Crystal	Symmetry	Method	Real part of the dielectric function at 633 nm	ε2 at 633 nm
Sc2Pd9Sn	P4/mmm	r²SCAN	9.2	26
La₂Ni₃P₄Pd	P-4m2, no. 115	r²SCAN	1.2	16
Ag₅SbY₆	Immm, no. 71	r²SCAN	-2.4	12
MnRu₂Zr	P4/mmm, no. 123	r²SCAN	7.0	22
HoCuSi	P63/mmc	r²SCAN	-8.9	16
KO₆Os₂	Fd-3m, no. 227	r²SCAN	-3.4	3.6
BaPtBr5	C2/c	r2SCAN+rVV10	4.2	0.95
BiPd₂Y₂	P4/mbm, no. 127	r²SCAN	0.76	19
AlCu₃Pt₄	I4/mmm, no. 139	r²SCAN	-3.7	18
Rh₃W₂Zn	P4/mmm, no. 123	r²SCAN	0.76	32
MgZr2C	R-3m	r²SCAN	-1.7	19
IrO₆Rh₂	Pnnm, no. 58	r²SCAN	4.3	5.8
SrMg11Ni	C2/m	r²SCAN	-20	17
NbVIr6	P-6m2	r²SCAN	14	45
HfRh4Zn2In	P4/mmm	r²SCAN	4.6	21
NiSi₂Y₂Zn	Pmm2, no. 25	r²SCAN	-6.3	9.9
MgNiP₂Ru	I-4m2, no. 119	r²SCAN	-2.9	16
LaRhZn	C2/m	r²SCAN	-0.28	18
As₃Tc₂	P-1, no. 2	r²SCAN	14	16
AuGaHf₄N₂	P-6m2, no. 187	r²SCAN	-1.7	22
CaNi₂Zn₄	I4/mmm, no. 139	r²SCAN	-2.3	13
AlB2-type uranium diboride	-	r²SCAN	-3.6	40
BaPPt	P-6m2, no. 187	r²SCAN	-6.8	9.1
As₂CuSr	I4/mmm, no. 139	r²SCAN	-3.3	2.1
BaIrMg₂Zn	P4/mmm, no. 123	r²SCAN	8.5	8.6
Au₅Cu₄Zn	P4/mmm, no. 123	r²SCAN	-13	5.3
Co₇Ni	Fm-3m, no. 225	r²SCAN	-9.5	20
AuNi₅Zn₆	Cmmm, no. 65	r²SCAN	-6.9	14
Ba₂IrNSb	P4/mmm, no. 123	r2SCAN+rVV10	1.3	4.7
AgMg₅Zn₂	I4/mcm, no. 140	r²SCAN	-29	14
IrNb₂Pd	P4/mmm, no. 123	r²SCAN	-5.9	30
Ag₄In₂LaMg	R-3m, no. 166	r²SCAN	-6.8	13